Computed values

When WClBr3⁺ formation from gaseous WCl2Br3⁺ by neutral loss of Cl is calculated with ωB97M-V//ωB97X-D3(BJ) (remark: not checked against measurements; far from the other functionals), the dissociation energy at 0 K is 2.03 eV.
When w-Al0.67Sc0.33N:(Be,O) with Be substituting 2.08% of cations and O substituting 2.08% of anions (stress-free, one quasi-random Al31Sc16BeN47O cell) is calculated with HSE06 hybrid DFT (remark: not checked against measurements), the lattice constant a is 3.262 Å and the lattice constant c is 4.985 Å.
When a Ga atom (bonded to 5 O at 1.87 to 1.96 Å) (the lower in coupling of 2 such) in Ga2O3 in the amorphous phase (defect-free, quenched sample 3) is calculated with HSE06 on r2SCAN geometries (remark: such values missed their lab check; a learned potential made the glass), the quadrupole coupling C_Q of ⁷¹Ga is -12.1 MHz.
When TiGeSb (space group P4/nmm) (r2SCAN structure) is calculated with r2SCAN + SOC, the ballistic conductance per area (across the (001) plane) is 0.250 ×10¹⁵ S/m², the ballistic conductance per area (across the (100) plane) is 0.551 ×10¹⁵ S/m², the ballistic conductance per area (across the (110) plane) is 0.473 ×10¹⁵ S/m², the ballistic conductance per area (across the (101) plane) is 0.508 ×10¹⁵ S/m² and the ballistic conductance per area (across the (111) plane) is 0.464 ×10¹⁵ S/m².
When polar orthorhombic (Pca21) Hf0.5Zr0.5O2 with Ge on 6.25% of the cation sites (clamped to the polar phase's (001) plane at +2% biaxial strain, in its own lowest orientation, one quasi-random Hf15Zr15Ge2O64 cell) is calculated with r2SCAN+rVV10 (remark: not checked against measurements), the shortest edge of the pseudocubic cell is 4.967 Å, the middle edge of the pseudocubic cell is 5.118 Å and the longest edge of the pseudocubic cell is 5.383 Å.
We ran DD-r2SCAN on the nitrogen self-interstitial in beta-silicon nitride (space group P6_3/m) (net spin 1 μB at charge -2 and 0 μB at charge -3, in a metastable form at charge -2) (remark: one charge is never the lowest (negative U); an unsure charge correction; such values missed their lab check) and found that its vertical emission energy if radiative (electron capture at charge -2) is 3.25 eV, its vertical photoionization energy (electron release from charge -3) is 5.24 eV, its vertical emission energy if radiative (hole capture at charge -3) is 1.71 eV and its vertical photoionization energy (hole release from charge -2) is 3.70 eV.
When H interstitial in amorphous Ga-Zn-O (Ga:Zn = 1:1) (mean over sites, Fermi level at the conduction band minimum, against ½H2) is calculated with HISS (remark: a learned potential made the glass; not checked against measurements; some of its traps are shallow in r2SCAN, and may ionise in a larger cell), the formation energy (charge -1) is 0.01 eV.
We ran PBEsol on r2SCAN geometries on borosilicate glass (4 B : 15 Si) with a single Cu interstitial (mean over cells' lowest sites) (remark: not checked against measurements; the glass is a bond-switching model; inside a band) and found that its transition level above valence band (+2/+1) is -0.36 eV.
We ran transition-state theory on PBE0-D3(BJ) on r2SCAN+rVV10 geometries on one HF molecule in amorphous SiBCN with 8% H (modelled as Si28B24N54C8H10) (remark: not checked against measurements; the glass is a bond-switching model; may hold only below about 10^-2 Pa; for the intact gas, which may also react with the glass; may be too low, as a cell with no path isn't counted; uncertain by an order of magnitude or more; a real film may be far more permeable; in some cells the gas reacts beyond the saddle) and found that its log10 of the permeability in mol/(m s Pa) (dilute gas, 25 °C, median over 3 cells) is -13.7.
When the reaction AlHCl* → AlCl* + H* on Ir(111) is calculated with harmonic transition-state theory on rev-vdW-DF2 (remark: this method missed its lab check on barriers), the log10 of the backward rate constant in s⁻¹ (300 °C, per site at unit coverages) is 12.7.
When the gas-phase reaction [GaMe2F]2 → 2 GaMe2F is calculated with a collision-limit estimate on ωB97M(2)//PBE0-D3(BJ) (remark: not checked against measurements), the log10 of an upper bound on the high-pressure rate constant in s⁻¹ (200 °C) is 2.0, the log10 of an upper bound on the high-pressure rate constant in s⁻¹ (300 °C) is 5.0 and the log10 of an upper bound on the high-pressure rate constant in s⁻¹ (400 °C) is 7.1.
When the sulfur–vacancy pair in diamond cubic silicon (charge -1, spin 1/2, about Cs symmetry, nucleus: Si with 3 Si at 2.36 to 2.43 Å, with the most spin, mean of 2 alike) is calculated with HSE06 hybrid DFT (remark: sensitive to the k-mesh; rough, as it's sensitive to the k-mesh; the isotropic part lacks core polarization), the principal ²⁹Si hyperfine value (smallest in size) is -494 MHz, the principal ²⁹Si hyperfine value (middle in size) is -500 MHz and the principal ²⁹Si hyperfine value (largest in size) is -557 MHz.
We ran LAK on the tantalum boride Ta5B6 (space group Cmmm) (r2SCAN structure, axes a < c < b) and found that its ballistic conductance per area (across the (111) plane) is 0.574 ×10¹⁵ S/m².
When atomic F/TaC(100), clean surface (coverage 0.78 per nm²) is calculated with r2SCAN+rVV10, the net Bader charge on the adsorbate is -0.70 e, the work function change on adsorption is 0.34 eV and the magnitude of the adsorbate's Hirshfeld spin moment is 0.00 μB.
We ran PBE0-D3(BJ)//ωB97X-D3(BJ) on the gas-phase conversion of BCl3 to BCl2NHN(CH3)2 via protonolysis by (CH3)2NNH2 with release of HCl and found that its reaction enthalpy at 298 K is -56.3 kJ/mol.
We ran PW6B95-D3(BJ)//ωB97X-D3(BJ) on the reactant complex of the gas-phase ligand exchange Rh(CH2CHCHCH2)Cp + AlCl3 → Rh(CH2CHCHCH2)Cl + AlCpCl2 (singlet) (remark: not checked against measurements) and found that its enthalpy at 298 K relative to the separated reactants is -115.6 kJ/mol.